Simulation summary

A surface Mo atom (bonded to 10 Mo, and to C of the adsorbate; 0.1 Å above the adsorbate-free surface's top heavy atom) beside intact adsorbed CF3 on adsorbate-free Mo(110) (adsorption density 0.89 nm⁻²) was studied in r2SCAN on r2SCAN+rVV10 geometries, where its ground-state QTAIM charge of Mo equals 0.21 e and its Bader charge of Mo with the core hole (hole charge included) equals -0.25 e.